Computed values

tetragonal Mg2MoPd9 (space group P4/mmm) was studied in r²SCAN, where its mean Bader charge (Mg) equals 1.61 e, its mean Bader charge (Mo) equals 1.09 e and its mean Bader charge (Pd) equals -0.48 e.
tetragonal EuRh2As2 (space group I4/mmm) was studied in r²SCAN, where its mean Bader charge (Eu) equals 1.36 e, its mean Bader charge (Rh) equals -0.28 e and its mean Bader charge (As) equals -0.40 e.
monoclinic V8Cr2Ir (space group C2/m) was studied in r²SCAN, where its mean Bader charge (V) equals 0.41 e, its mean Bader charge (Cr) equals -0.50 e and its mean Bader charge (Ir) equals -2.27 e.
rhombohedral CsNaBa2Cl6 (space group R3) was studied in r2SCAN+rVV10, where its mean Bader charge (Cs) equals 0.86 e, its mean Bader charge (Na) equals 0.90 e, its mean Bader charge (Ba) equals 1.61 e and its mean Bader charge (Cl) equals -0.83 e.